Calculated properties

| crystal | symmetry | case | method | remark | result | measured |
|---|---|---|---|---|---|---|
| (0001) BiAsSe₃ surface | R3m | top layer Se, then As, from the bulk band edges | r2SCAN+rVV10 | - | electron affinity 5.0 eV | - |
| Gd₂Ge₂O₇ | C2/m | - | r2SCAN | - | energy above hull 18 meV/atom; cohesive energy 6.01 eV/atom; density 5.94 g/cm³ | Gd2Ge2O7 (phase not stated): density = 6.7 g/cm³ |
| (100) TaIr surface | Pmma | top layer TaIr, then TaIr | r2SCAN | - | tensile surface stress averaged over directions 4.7 N/m | - |
| (001) monoclinic LuNiO₃ surface | - | top layer half a layer of O, then LuO, from the bulk band edges | HSE06 | - | ionization potential 6.5 eV | - |
| D03 Mn₃Si | - | neutral Si vacancy, Si-rich | r2SCAN | - | unrelaxed formation energy 3.29 eV; change of net moment -4 μB | - |
| Sr₄Ta₂O₉ | P6₃/m | native O interstitial, in the growth that favours it most | r2SCAN with HSE06 band edges | further charges may be stable | formation energy with Fermi level in mid gap 0.56 eV | - |
| GaS₀.₅Te₀.₅ | P6₃/mmc | random alloy | HSE06 | - | calculated band gap 1.8 eV | - |
| Cs₅Nb₂S₄Cl₉ | Immm | O replacing Cl, site 8l at 0 0.25 0.13 | HSE06 | - | transition level above valence band (0/-1) 1.04 eV; transition level below conduction band (0/-1) 1.64 eV | - |